Crystal  Space group  System  Functional  Ionization energy [eV]  experiment
wurtzite GaAs  P6$_3$mc, #186  (11$\bar{2}$0) slab, film thickness 12.0 Å  PBEsol  5.05  GaAs (phase not stated): ionisation energy 5.47 eV (photothreshold)
ordered In$_{0.5}$Ga$_{0.5}$P  P3m1, #156  (11$\bar{2}$0) slab, film thickness 8.1 Å  HSE06@PBE  5.83  -